r²SCAN+rVV10 predicts that CoSb$_{3}$ skutterudite(100) (NM calculation) has a surface energy of 1.09 J/m2.
r²SCAN gives the (011) surface of calcium-ferrite-type CaGa2O4 (Pnma) a surface energy of 1.50 J/m2.
r²SCAN gives TiCo$_{4}$Ga$_{3}$ (R-3m, no. 166) an energy of formation of -0.33 eV/atom.
r²SCAN, with independent particles predicts that Sr$_{8}$Ni (Fm-3m, no. 225) has a film's extinction coefficient k at 193 nm of 0.94 and a film's refractive index n at 193 nm of 0.91.
perturbation theory (r²SCAN) predicts that MgCdZn$_{2}$Te$_{4}$ (I-4, no. 82) (temperature: 300, bands: hse06, carriers: electrons, doping: 19) has an electronic permittivity, as AMSET was given it of 6.9.
r²SCAN predicts that MgCrO$_{4}$ (Cmcm, no. 63) has a Debye mean of the sound speeds of 4.24 km/s, a highest sound speed in any direction of 8.11 km/s, a lowest sound speed in any direction of 3.55 km/s, an acoustic impedance of a polycrystal of 20.9 MRayl and a least lattice thermal conductivity at 300 K by Cahill's model of 1.24 W/(m K).
r²SCAN0, of the electrons alone, at long wavelengths predicts that LuMoO$_{4}$ (P-1, no. 2) has a birefringence of 0.441 and a refractive index of 2.156.
revTPSS gives Ta$_{5}$W (C2/m, no. 12) a net moment of 0.00 μB/atom.